Computed values

crystal & theory & remark & activation energy E$_a$ (reference: reactants adsorbed separately) [eV] \\
\hline
RuHCl₃* + H* → RuCl₃* + H₂* step on the (0001) surface of Ru & optB88-vdW//rev-vdW-DF2 & the same calculation in rev-vdW-DF2 missed its lab check; only an estimate, as no saddle converged; further bonds break past the saddle & 1.14 \\
the reaction MoO2Cl2* + B* → MoO2Cl* + BCl* on Mo(110) & r2SCAN+rVV10//rev-vdW-DF2 & the same calculation in rev-vdW-DF2 missed its lab check & 0.99 \\